Calculated properties

| crystal | symmetry | system | functional | remark | result |
|---|---|---|---|---|---|
| TiTaRu2 | Cmmm | V_{Ta}^{0} defect (next to 8 Ru, 4 Ta and 2 Ti), 24-atom cell, from the pure elements | PBEsol | - | E_form 1.59 eV |
| Pd5AgZn4 | P4/mmm | - | r2SCAN+SOC | - | DOS within ~0.4 eV of E_F 0.249 states/eV per atom |
| Hf2TiSnTe8 | P2/m | - | SOGGA | - | DOS within ~0.4 eV of E_F 0.410 states/eV per atom |
| NaAlSe2 | I-42d | (110) surface, 11.7 Å film | revTPSS | doubtful: it includes the strain energy of another functional's geometry | surface energy 0.42 J/m² |
| famatinite-type Cu3AsSe4 | - | Li_{Cu} defect (site 2 of 2), 1 in 12 | r2SCAN | - | a 5.567 Å; lattice constant c 11.12 Å; mean dopant–neighbour distance over the 4 closest atoms 2.473 Å; relative change in volume per atom 0.569 % |
| HfTi2Ru2NiGa2Al | Amm2 | - | rSCAN | - | calculated energy band gap 0.00 eV |
| BiSbSe3 | Pmn2_1 | 2D form, 3 layers | LDA | doubtful | electron effective mass 0.25 mₑ |
| Ta2W3S5Se5 | Cm | Te_{Se} defect (site 1 of 5), 1 in 15 | vdW-DF-cx | - | DOS within ~0.4 eV of E_F 0.258 states/eV per atom |